At the r2SCAN level, the (001) facet of tetragonal SrMnRuAs$_2$ [I-4m2] (terminated by a half layer of Sr, with As beneath) shows a specific surface energy of 0.76 J m⁻².